Formula	Symmetry	Case	Functional	Remark	Result
lithium metaplumbate (Li2PbO3)	No. 15	(010) surface, 4.6-Å-thick slab	hybrid DFT (HSE06)	-	electron affinity 3.61 eV
CuIn2Se3Cl	No. 8	(010) surface, 10.2-Å-thick slab	DFT (LDA)	doubtful: it includes the strain energy of another functional's geometry	surface energy 0.54 J/m²
Au5Ag4In3	No. 8	neutral vacant In site (next to 3 Ag, 5 Au and 4 In), 36 atoms per supercell, pure elements as reference	hybrid DFT (HSE06)	doubtful: it includes the strain energy of another functional's geometry	defect formation energy 0.69 eV
TaCu2Zn3	P4/mmm	(110) surface, 4.0 Å film	DFT (r2SCAN)	-	surface energy 1.62 J/m²